Simulation summary

Within B3LYP-D4/C-PCM with 12 explicit outer waters, [Ru(C4H4NO2)(H2O)5]2+ (solvent: water) (octahedral, doublet, ligand bound by 1 amide N; ligand, in any protonation state: succinimidate) is found to have a mean bond length from Ru to the ligand's amide N of 2.079 Å, a mean Ru–O(water) bond distance of 2.053 Å, a number of H-bonds donated by the solute to the outer waters of 8 and a hydrogen-bond number N_HB (donor: outer waters, acceptor: solute) of 3.